compound; symmetry; system; theory; remark; harmonic average of the effective mass of holes over crystal directions [m0]
SnO2; P6422; -; DFT-PBE; doubtful; 6.424
PtSnS2Se2; C2/m; -; PBE+D3(BJ); doubtful: the gap is so narrow that the bands may be inverted; 0.357
Ni4MgCaO8; I-4; -; DFT-PBE; doubtful: the gap is so narrow that the bands may be inverted; 2.109
NbMoReS6; Cm; sheet, 3 layers; PBE+D3(BJ); -; 0.923